Calculated properties

Calculations on tetragonal Co2Pt3 [I4/mmm] with r2SCAN yield a bulk modulus of 237 GPa.
With r2SCAN, we obtain for orthorhombic In2HfO5 [Cmcm] a net magnetic moment of 0.00 μB/atom.
Calculations on orthorhombic Y3Al4 [Immm] with PBEsol yield a shear modulus of 47 GPa and a Young's modulus of 115 GPa.
With r2SCAN+rVV10, we obtain for cubic ScSn3 [Pm-3m] an elongation of the equilibrium shape of 1, a flatness of the equilibrium shape of 1, a mean surface energy of the equilibrium shape of 0.545 J/m², a formation energy of a 5 nm particle of -0.163 eV per atom and a sphericity of the equilibrium shape of 0.96.
With r2SCAN+rVV10, we obtain for tetragonal Th2Al [I4/mcm] a net magnetic moment of 0.00 μB/atom.
With r2SCAN+rVV10, we obtain for AgSb15Si16Te48 [R3] a formation energy of -0.13 eV/atom.
Calculations on hexagonal Ta4Co3 [P6/mmm] with r2SCAN+rVV10 yield a bulk modulus of 223 GPa.
Calculations on monoclinic CuC6O4N6H4 [C2/m] with r2SCAN+rVV10 yield a net magnetic moment of 0.00 μB/atom.
With r2SCAN, we obtain for monoclinic LaPt2Ge2 (10-2) [P21/c] a surface energy of 1.24 J/m2.
Calculations on a neutral missing O atom in rhombohedral Ag2Zn(CO3)2 [R-3] with HSE06 yield a change of the net moment by a vacancy of 0.00 μB.
Calculations on tetragonal ZnInGaTe4 [I-4] with G₀W₀@r2SCAN (with r2SCAN's spin-orbit coupling added) yield a calculated least direct gap by G0W0 with spin-orbit coupling of 1.78 eV and a calculated excess of the least direct gap over the band gap by G0W0 with spin-orbit coupling of 0.00 eV.
Calculations on RbNa3Li12Si4O16 [I4/m] with r2SCAN, at 300 K with vibrations yield a volume at 300 K with vibrations by r2SCAN of 10.53 Å³ per atom.
With r2SCAN+rVV10, we obtain for tetragonal CsTl4Bi2 [P42/mnm] a density of 9.14 g/cm³, an energy above competing phases of 37 meV/atom, a cohesive energy of 2.34 eV/atom and a states at Fermi level of 0.38 per eV per atom.
With HSE06, we obtain for triclinic NiAsO3 [P1] a largest atomic moment of 1.72 μB, a magnetisation of 0.00 T and a lead of parallel spins over the best other order of -6 meV per magnetic atom.
Calculations on orthorhombic Hf2BN [Cmcm] with PBEsol yield a net magnetic moment of 0.00 μB/atom.
Calculations on trigonal Bi4CdSe7 [P-3m1] (ISPIN = 1) with r2SCAN+D4 yield a formation energy of -0.48 eV/atom.
Calculations on trigonal Fe2Si (01-12) [P-3m1] with r2SCAN yield a surface energy of 2.07 J/m2.
With r2SCAN, we obtain for the (001) surface of Ra5Ga6O14 [Cmc21] (remark: may be polar) a surface energy of 0.89 J/m2.
Calculations on HfGe2O6 [C2/c] with HSE06 with spin-orbit coupling where it matters, at 300 K yield a density-of-states mass of the electrons in HSE06 of 0.55 mₑ.
With r2SCANh, we obtain for orthorhombic Cu3PSe2S2 [Pmn21] a calculated least direct gap of 1.59 eV, a calculated band gap with spin-orbit coupling of 1.58 eV, a density of 4.91 g/cm³ and an energy above competing phases of 20 meV/atom.
With the study of a defect (r2SCAN, against HSE06's band edges), we obtain for interstitial O in monoclinic ZrSi2O6 [C2/c] a defect's formation energy in mid-gap, under the growth that favours it of 2.72 eV and an interstitial's formation energy in mid-gap, from its element of 1.62 eV.
With r2SCAN, we obtain for tetragonal NaNd4Se5 [I4/m] a formation energy of -2.06 eV/atom.
Calculations on Pb15MgZr16O48 [Imm2] with HSE06 yield a calculated band gap of 4.02 eV.
With r2SCAN, we obtain for a neutral missing N atom in tetragonal SrGaN [P4/nmm] (N-rich limit) a formation energy of 1.47 eV.